Simulation summary

HSE06@PBE run on (001) orthorhombic barium dichloride surface [Pnma], film thickness 18.7 Å finished: electron affinity χ = 1.13 eV
LDA run on rhombohedral BiSbTe3 [R3m], 2D slab, 3 layers thick (remark: doubtful) finished: electron affinity χ = 4.65 eV
LAK run on In2NP [P3m1], (11-20) surface, 3.9 Å film finished: electron affinity χ = 3.71 eV
LDA run on (10-11) hexagonal lutetium(III) oxide surface, film thickness 8.1 Å finished: electron affinity χ = 2.52 eV [measured: Lu2O3 (Ia-3): electron affinity 2 eV]
r²SCAN+D3(BJ) run on HfSn2S5Se [Cm], sheet, 2 layers (remark: doubtful) finished: electron affinity χ = 5.61 eV
HSE06 run on rhombohedral antimony tritelluride [R-3m], 2D slab, 2 layers thick finished: electron affinity χ = 4.23 eV
r²SCAN+rVV10 run on ZrO2 [Pca21], (100) surface, 10.6 Å film (remark: doubtful: the cells may differ in a second way, such as a distortion that only some of them made, so their differences needn't come from the stated change) finished: electron affinity χ = 3.66 eV [measured: ZrO2 (phase not stated): electron affinity 2.5 eV]
HSEsol run on (11-20) trigonal ordered AlP0.5As0.5 surface [P3m1], film thickness 11.9 Å finished: electron affinity χ = 3.71 eV